Pb₇Bi₄Te₁₁Se₂ (#2), temperature: 600, bands: hse06, doping: 19 by Boltzmann transport at a constant relaxation time (r2SCAN's bands fitted to HSE06's, with spin-orbit coupling) -> S (p = 10¹⁹ cm⁻³, T = 600 K, constant τ) 392 μV/K, m*_cond (10¹⁹ holes/cm³, 600 K) 0.79 m_e, Nv*K* (p-type, 10¹⁹ cm⁻³, 600 K) 1.7, p-type PF_max (600 K, τ = 10 fs) 18.1 μW/(cm K²), p-type PF_max (best axis, 600 K, τ = 10 fs) 24.3 μW/(cm K²), p-type power factor anisotropy at 600 K (best-axis peak over worst-axis value at the same doping) 1.6
MgCdSb₄ (#22), temperature: 600, bands: hse06, doping: 19 by Boltzmann transport at a constant relaxation time (r2SCAN's bands fitted to HSE06's, with spin-orbit coupling) -> S (p = 10¹⁹ cm⁻³, T = 600 K, constant τ) 432 μV/K, m*_cond (10¹⁹ holes/cm³, 600 K) 0.68 m_e, Nv*K* (p-type, 10¹⁹ cm⁻³, 600 K) 3.1, p-type PF_max (600 K, τ = 10 fs) 32.6 μW/(cm K²), p-type PF_max (best axis, 600 K, τ = 10 fs) 38.2 μW/(cm K²), p-type power factor anisotropy at 600 K (best-axis peak over worst-axis value at the same doping) 1.7
PbSn₂GeTe₄ (#8), temperature: 600, bands: hse06, doping: 19 by Boltzmann transport at a constant relaxation time (r2SCAN's bands fitted to HSE06's, with spin-orbit coupling) -> S (p = 10¹⁹ cm⁻³, T = 600 K, constant τ) 372 μV/K, m*_cond (10¹⁹ holes/cm³, 600 K) 0.17 m_e, Nv*K* (p-type, 10¹⁹ cm⁻³, 600 K) 12.4, p-type PF_max (600 K, τ = 10 fs) 65.3 μW/(cm K²), p-type PF_max (best axis, 600 K, τ = 10 fs) 79.4 μW/(cm K²), p-type power factor anisotropy at 600 K (best-axis peak over worst-axis value at the same doping) 1.8
Ag₃Cu₃Ta₂Te₈ (#160), temperature: 600, bands: hse06, doping: 19 by Boltzmann transport at a constant relaxation time (r2SCAN's bands fitted to HSE06's, with spin-orbit coupling) -> S (p = 10¹⁹ cm⁻³, T = 600 K, constant τ) 393 μV/K, m*_cond (10¹⁹ holes/cm³, 600 K) 0.67 m_e, Nv*K* (p-type, 10¹⁹ cm⁻³, 600 K) 2.0, p-type PF_max (600 K, τ = 10 fs) 25.8 μW/(cm K²), p-type PF_max (best axis, 600 K, τ = 10 fs) 27.6 μW/(cm K²), p-type power factor anisotropy at 600 K (best-axis peak over worst-axis value at the same doping) 1.2
tetragonal silver indium sulfide, temperature: 600, bands: hse06, doping: 19 by Boltzmann transport at a constant relaxation time (r2SCAN's bands fitted to HSE06's, with spin-orbit coupling) -> S (p = 10¹⁹ cm⁻³, T = 600 K, constant τ) 447 μV/K, m*_cond (10¹⁹ holes/cm³, 600 K) 1.00 m_e, Nv*K* (p-type, 10¹⁹ cm⁻³, 600 K) 2.1, p-type PF_max (600 K, τ = 10 fs) 35.3 μW/(cm K²), p-type PF_max (best axis, 600 K, τ = 10 fs) 35.5 μW/(cm K²), p-type power factor anisotropy at 600 K (best-axis peak over worst-axis value at the same doping) 1.0
Na₂InGaGe₄ (#9), temperature: 600, bands: hse06, doping: 19 by Boltzmann transport at a constant relaxation time (r2SCAN's bands fitted to HSE06's, with spin-orbit coupling) -> S (p = 10¹⁹ cm⁻³, T = 600 K, constant τ) 417 μV/K, m*_cond (10¹⁹ holes/cm³, 600 K) 0.49 m_e, Nv*K* (p-type, 10¹⁹ cm⁻³, 600 K) 4.3, p-type PF_max (600 K, τ = 10 fs) 37.2 μW/(cm K²), p-type PF_max (best axis, 600 K, τ = 10 fs) 53.1 μW/(cm K²), p-type power factor anisotropy at 600 K (best-axis peak over worst-axis value at the same doping) 4.8
KGa₅Te₈ (#3), temperature: 600, bands: hse06, doping: 19 by Boltzmann transport at a constant relaxation time (r2SCAN's bands fitted to HSE06's, with spin-orbit coupling) -> S (p = 10¹⁹ cm⁻³, T = 600 K, constant τ) 479 μV/K, m*_cond (10¹⁹ holes/cm³, 600 K) 0.95 m_e, Nv*K* (p-type, 10¹⁹ cm⁻³, 600 K) 3.2, p-type PF_max (600 K, τ = 10 fs) 34.7 μW/(cm K²), p-type PF_max (best axis, 600 K, τ = 10 fs) 52.2 μW/(cm K²), p-type power factor anisotropy at 600 K (best-axis peak over worst-axis value at the same doping) 102.7
HgCdTe₂ (#122), temperature: 600, bands: hse06, doping: 19 by Boltzmann transport at a constant relaxation time (r2SCAN's bands fitted to HSE06's, with spin-orbit coupling) -> S (p = 10¹⁹ cm⁻³, T = 600 K, constant τ) 343 μV/K, m*_cond (10¹⁹ holes/cm³, 600 K) 0.51 m_e, Nv*K* (p-type, 10¹⁹ cm⁻³, 600 K) 1.7, p-type PF_max (600 K, τ = 10 fs) 14.3 μW/(cm K²), p-type PF_max (best axis, 600 K, τ = 10 fs) 14.4 μW/(cm K²), p-type power factor anisotropy at 600 K (best-axis peak over worst-axis value at the same doping) 1.0
Bi₄CuSnIr₇Te₃Se₈ (#146), temperature: 600, bands: hse06, doping: 19 by Boltzmann transport at a constant relaxation time (r2SCAN's bands fitted to HSE06's, with spin-orbit coupling) -> S (p = 10¹⁹ cm⁻³, T = 600 K, constant τ) 519 μV/K, m*_cond (10¹⁹ holes/cm³, 600 K) 3.02 m_e, Nv*K* (p-type, 10¹⁹ cm⁻³, 600 K) 0.9, p-type PF_max (600 K, τ = 10 fs) 14.3 μW/(cm K²), p-type PF_max (best axis, 600 K, τ = 10 fs) 18.7 μW/(cm K²), p-type power factor anisotropy at 600 K (best-axis peak over worst-axis value at the same doping) 1.6
BiSb3Te6 (R-3m), temperature: 600, bands: hse06, doping: 19 by Boltzmann transport at a constant relaxation time (r2SCAN's bands fitted to HSE06's, with spin-orbit coupling) -> S (p = 10¹⁹ cm⁻³, T = 600 K, constant τ) 217 μV/K, m*_cond (10¹⁹ holes/cm³, 600 K) 0.13 m_e, Nv*K* (p-type, 10¹⁹ cm⁻³, 600 K) 13.0, p-type PF_max (600 K, τ = 10 fs) 48.4 μW/(cm K²), p-type PF_max (best axis, 600 K, τ = 10 fs) 56.4 μW/(cm K²), p-type power factor anisotropy at 600 K (best-axis peak over worst-axis value at the same doping) 1.7
CaPb₄Se₅ (#87), temperature: 600, bands: hse06, doping: 19 by Boltzmann transport at a constant relaxation time (r2SCAN's bands fitted to HSE06's, with spin-orbit coupling) -> S (p = 10¹⁹ cm⁻³, T = 600 K, constant τ) 422 μV/K, m*_cond (10¹⁹ holes/cm³, 600 K) 0.33 m_e, Nv*K* (p-type, 10¹⁹ cm⁻³, 600 K) 8.0, p-type PF_max (600 K, τ = 10 fs) 45.2 μW/(cm K²), p-type PF_max (best axis, 600 K, τ = 10 fs) 66.6 μW/(cm K²), p-type power factor anisotropy at 600 K (best-axis peak over worst-axis value at the same doping) 1.9
CdAlSbSe (#160), temperature: 600, bands: hse06, doping: 19 by Boltzmann transport at a constant relaxation time (r2SCAN's bands fitted to HSE06's, with spin-orbit coupling) -> S (p = 10¹⁹ cm⁻³, T = 600 K, constant τ) 283 μV/K, m*_cond (10¹⁹ holes/cm³, 600 K) 0.38 m_e, Nv*K* (p-type, 10¹⁹ cm⁻³, 600 K) 1.3, p-type PF_max (600 K, τ = 10 fs) 10.0 μW/(cm K²), p-type PF_max (best axis, 600 K, τ = 10 fs) 14.2 μW/(cm K²), p-type power factor anisotropy at 600 K (best-axis peak over worst-axis value at the same doping) 9.7